Calculated properties

Ta3Al2C(100) on a CdAs2O6(10-10) substrate; r²SCAN+rVV10 with HSE06 band edges (remark: this method failed a lab check: a barrier's change between two metals on one substrate); n-SBH: 0.193 eV; p-SBH: 4.03 eV
Au(111) on a cubic ZnS(111)A substrate; r²SCAN+rVV10 with HSE06 band edges (remark: this method failed a lab check: a barrier's change between two metals on one substrate); n-SBH: 1.94 eV; p-SBH: 1.46 eV [lab value: Au on ZnS: Schottky barrier for electrons = 2 eV (300 K, vacuum cleaved, photoresponse)]